First-principles data

We ran HSE06 on r2SCAN geometries on an O atom (bonded to 2 In and 2 Zn; 3.16 Å from the defect) at interstitial H (charge -1; as a hydroxyl; nearest metals Zn at 2.5 Å, In at 2.6 Å, In at 2.7 Å, Zn at 2.8 Å and In at 2.8 Å) in amorphous In-Zn-O with In:Zn = 1:1 (remark: such values missed their lab check; a learned potential made the glass; it may ionize in a larger cell; metals trap two of the electrons, and in HSE06 such forms are almost never as stable as charge +1; includes a lasting rearrangement of the glass) and found that its nuclear quadrupole coupling constant C_Q of ¹⁷O is 2.48 MHz.
We ran DFT-r2SCAN on an O atom (bonded to 1 In, 1 Ga and 1 Zn; 4.00 Å from the defect) at an O vacancy (charge 0; the missing O was bonded to 2 In and 2 Zn; nearest metals Zn at 1.7 Å, In at 1.9 Å, In at 2.1 Å, Zn at 2.6 Å and Zn at 3.2 Å) in amorphous InGaZnO4 (cooled at 270 K/ps) (remark: such values missed their lab check; a learned potential made the glass) and found that its nuclear quadrupole coupling constant C_Q of ¹⁷O is 4.79 MHz and its asymmetry ηQ of the quadrupole coupling tensor is 0.40.
When an O atom (bonded to 3 In; 3.78 Å from the defect) at an O vacancy holding two H (charge 0; as two H on metals; the missing O was bonded to 3 In and 1 Zn; nearest metals In at 2.0 Å, In at 2.2 Å, In at 2.3 Å, Zn at 3.1 Å and Ga at 3.6 Å) in amorphous In-Ga-Zn oxide (In:Ga:Zn = 2:1:1) is calculated with HSE06 on r2SCAN geometries (remark: such values missed their lab check; a learned potential made the glass), the nuclear quadrupole coupling constant C_Q of ¹⁷O is 5.45 MHz.
We ran LAK on r2SCAN geometries on an O atom (bonded to 1 In and 2 Ga; 3.04 Å from the defect) at interstitial H (charge -1; as H on metal; nearest metals In at 1.8 Å, Zn at 2.2 Å, Zn at 2.9 Å, Zn at 2.9 Å and Ga at 3.1 Å) in a-InGaZnO (In:Ga:Zn = 1:3:2) (remark: such values missed their lab check; a learned potential made the glass; usually not the lowest form at this charge; includes a lasting rearrangement of the glass) and found that its nuclear quadrupole coupling constant C_Q of ¹⁷O is 4.23 MHz.
We ran HSE06 on r2SCAN geometries on an O atom (bonded to 3 Ga; 3.69 Å from the defect) at interstitial H (charge -1; as a hydroxyl; nearest metals Ga at 2.5 Å, In at 2.6 Å, Ga at 2.7 Å, Ga at 3.0 Å and Ga at 3.1 Å) in amorphous In-Ga oxide (In:Ga = 1:5) (remark: such values missed their lab check; a learned potential made the glass; metals trap two of the electrons, and in HSE06 such forms are almost never as stable as charge +1) and found that its nuclear quadrupole coupling constant C_Q of ¹⁷O is 4.98 MHz.
We ran LAK on r2SCAN geometries on an O atom (bonded to 2 In and 2 Zn; 3.73 Å from the defect) at interstitial H (charge -1; as H on metal; nearest metals In at 1.8 Å, In at 2.1 Å, Zn at 2.6 Å, Ga at 3.1 Å and In at 3.2 Å) in a-InGaZnO (In:Ga:Zn = 3:1:2) (remark: such values missed their lab check; a learned potential made the glass; usually not the lowest form at this charge) and found that its nuclear quadrupole coupling constant C_Q of ¹⁷O is 2.32 MHz.
We ran LAK on r2SCAN geometries on an O atom (bonded to 3 In and 1 Zn at 2.09 to 2.28 Å) in amorphous In-Zn-O with In:Zn = 5:1 (defect-free, melt-quenched sample 2) (remark: such values missed their lab check; a learned potential made the glass; the sign means little, as η is near 1) and found that its nuclear quadrupole coupling constant C_Q of ¹⁷O is 1.69 MHz.
We ran DFT-r2SCAN on an O atom (bonded to 3 Zn; to 1 In and 3 Zn without the defect; 1.82 Å from the defect) at interstitial H (charge -1; as a hydroxyl; nearest metals Zn at 2.6 Å, In at 2.7 Å, In at 2.8 Å, Zn at 2.9 Å and Zn at 2.9 Å) in amorphous In-Zn-O with In:Zn = 1:3 (remark: such values missed their lab check; a learned potential made the glass; it may ionize in a larger cell; metals trap two of the electrons, and in HSE06 such forms are almost never as stable as charge +1) and found that its nuclear quadrupole coupling constant C_Q of ¹⁷O is 2.39 MHz and its asymmetry ηQ of the quadrupole coupling tensor is 0.17.